First-principles data

## LaAg5Al7 (space group Imm2, no. 44)
r²SCAN results
reflectivity at 450 nm: 65 %
reflectivity at 550 nm: 63 %
reflectivity at 633 nm: 64 %
reflectivity at 650 nm: 64 %